First-principles data

crystal & symmetry & system & method & result & observed \\
\hline
hexagonal Zr$_{5}$Zn & P$\bar{6}$2m & - & HSE & lowest zone-centre optic mode frequency (negative when imaginary) 57.42 cm-1 & - \\
tetragonal La$_{2}$Rh$_{4}$NiPdB$_{2}$ & I4/mmm & -3% axial strain in the [001] direction & r²SCAN & lowest zone-centre optic mode frequency (negative when imaginary) 32.84 cm-1 & - \\
D0a TiCu$_{3}$ & - & - & r²SCAN & lowest zone-centre optic mode frequency (negative when imaginary) 116.1 cm-1 & - \\
tetragonal PdCuPO & P4/nmm & - & r²SCAN & lowest zone-centre optic mode frequency (negative when imaginary) 42.86 cm-1 & - \\
orthorhombic ordered KTa$_{0.5}$Nb$_{0.5}$O$_{3}$ & Imm2 & biaxially strained by +1% in the (010) plane & r²SCAN & lowest zone-centre optic mode frequency (negative when imaginary) 121.4 cm-1; ⟨ε$_{∞}$⟩ 4.747; directionally averaged long-wavelength refractive index 2.179 & KTa0.5Nb0.5O3 (alloy): refractive index 2.275 (film, at 488 nm) \\
orthorhombic HfGe$_{2}$ & Cmcm & under biaxial strain of -4.5% in the (010) plane, other dimensions fixed & r²SCAN & lowest zone-centre optic mode frequency (negative when imaginary) 91.43 cm-1 & - \\
tetragonal LaAu$_{4}$In$_{2}$ & I4/mmm & - & GGA-PBEsol & lowest zone-centre optic mode frequency (negative when imaginary) 29.76 cm-1; ρ$_{ph}$(300 K) in the ab plane 19.63 micro-ohm cm; phonon-induced electrical resistivity in the c direction at 300 K 22.86 micro-ohm cm; λ$_{e}$-ph 0.365; 300 K electron mean free path 9.075 nm & - \\
Pb4CdS3Se2 & I4mm & +1.5% biaxial strain in the (110) plane & r²SCAN & lowest zone-centre optic mode frequency (negative when imaginary) -56.01 cm-1 & - \\
monoclinic Cu$_{2}$TiSe$_{3}$ & C2/m & - & PET-OMat-S (machine-learned potential) & lowest zone-centre optic mode frequency (negative when imaginary) 44.56 cm-1; lattice thermal conductivity (κ$_{xx}$ + κ$_{yy}$ + κ$_{zz}$)/3 at 300 K 1.622 W/m-K; mean κ$_{lat}$ of the monoisotopic crystal at T = 300 K 1.628 W/m-K & - \\
orthorhombic ordered LaBr$_{2}$I$_{0.5}$Cl$_{0.5}$ & Amm2 & - & r2SCAN+D4 & lowest zone-centre optic mode frequency (negative when imaginary) 50.96 cm-1; ⟨ε$_{∞}$⟩ 4.117; directionally averaged long-wavelength refractive index 2.029 & - \\
tetragonal Li$_{2}$BaTiO$_{4}$ & I$\bar{4}$2m & - & PBEsol+U & lowest zone-centre optic mode frequency (negative when imaginary) 147.2 cm-1; ⟨ε$_{∞}$⟩ 3.793; directionally averaged long-wavelength refractive index 1.948; refractive index difference n$_{e}$ − n$_{o}$ 0.038 & - \\
thortveitite (Sc$_{2}$Si$_{2}$O$_{7}$) & - & biaxially strained by -1.5% in the (100) plane & r²SCAN & lowest zone-centre optic mode frequency (negative when imaginary) 137.2 cm-1; ⟨ε$_{∞}$⟩ 3.346; directionally averaged long-wavelength refractive index 1.829 & unstrained Sc2Si2O7 (thortveitite, C2/m): refractive index 1.756 (single crystal, at 589 nm, least principal value) \\
cubic Co$_{3}$Ni & Pm$\bar{3}$m & - & r²SCAN & lowest zone-centre optic mode frequency (negative when imaginary) 188.0 cm-1 & - \\
Zr4PdZn & Cmmm & - & GGA-PBEsol & lowest zone-centre optic mode frequency (negative when imaginary) 55.65 cm-1 & - \\
LaFeF6 & Fm-3m & +1.6% biaxial strain in the (110) plane & HSE & lowest zone-centre optic mode frequency (negative when imaginary) 27.90 cm-1 & - \\
cubic Zr$_{2}$RhZn & Fm$\bar{3}$m & - & optPBE-vdW & lowest zone-centre optic mode frequency (negative when imaginary) 70.94 cm-1 & - \\
Ga2AlN2As & P3m1 & at 2 GPa & r²SCAN & lowest zone-centre optic mode frequency (negative when imaginary) 45.57 cm-1 & - \\
ScInN2 & R3m & -1.5% biaxial strain in the (0001) plane, other dimensions held & PET-MAD-S 1.6+D3(BJ) (machine-learned potential) & lowest zone-centre optic mode frequency (negative when imaginary) 98.81 cm-1 & - \\
YSc5WO12 & P1 & - & GGA-PBEsol & lowest zone-centre optic mode frequency (negative when imaginary) 123.1 cm-1; ⟨ε$_{∞}$⟩ 5.158; directionally averaged long-wavelength refractive index 2.271 & - \\
trigonal CaScNi$_{2}$Ga$_{2}$ & P$\bar{3}$m1 & - & LDA & lowest zone-centre optic mode frequency (negative when imaginary) 98.91 cm-1 & - \\
triclinic CsYIn$_{2}$I$_{4}$Br$_{2}$ & P1 & +1% axial strain in the [001] direction & r²SCAN & lowest zone-centre optic mode frequency (negative when imaginary) 25.03 cm-1; directionally averaged long-wavelength refractive index 1.962 & - \\
tetragonal AgCu$_{2}$Cl$_{4}$ & I$\bar{4}$ & - & PET-OMat-S (machine-learned potential) & lowest zone-centre optic mode frequency (negative when imaginary) 42.45 cm-1 & - \\
wurtzite CdS & P6$_{3}$mc & -1% axial strain in the [1$\bar{1}$00] direction & GGA-PBEsol & lowest zone-centre optic mode frequency (negative when imaginary) 42.20 cm-1; lattice thermal conductivity (κ$_{xx}$ + κ$_{yy}$ + κ$_{zz}$)/3 at 300 K 13.46 W/m-K; κ$_{ph}$(300 K) perpendicular to the c axis 13.22 W/m-K; c-axis component of the lattice thermal conductivity tensor at 300 K 13.95 W/m-K; mean κ$_{lat}$ of the monoisotopic crystal at T = 300 K 14.17 W/m-K & unstrained CdS (P63mc): thermal conductivity 0.2 W/(cm K) (300 K); unstrained CdS (greenockite, P63mc): thermal conductivity 14 W/(m K) (in the basal plane); unstrained CdS (wurtzite, P63mc): thermal conductivity 0.2 W/(cm K), or 20 W/(m K) (along c) \\
cubic Sr$_{2}$AuAs & Fm$\bar{3}$m & with the lattice vectors of Ba$_{2}$AuAs & HSE & lowest zone-centre optic mode frequency (negative when imaginary) 43.54 cm-1 & - \\